DFT results

| formula | system | method | remark | atoms-in-molecules (AIM) charge on Y in the ground state [e] | QTAIM charge of Y in the presence of the core hole, including the hole's charge [e] |
|---|---|---|---|---|---|
| bare bixbyite Y2O3(111) | surface Y atom (bonded to 5 O, and to 2 O of the adsorbate; 1.1 Å below the adsorbate-free surface's top heavy atom) beside reacted acetylacetone (enol) (split into C5H7O2 (on Y) and H (on O)), coverage 0.52 per nm² | r²SCAN on r²SCAN+rVV10 geometries | other products may be lower | 2.24 | 2.56 |